Q: What does r2SCAN give for thallium tantalum fluoride (TlTaF6) (space group R-3)?
A: The theoretical E_g (direct) is 5.537 eV.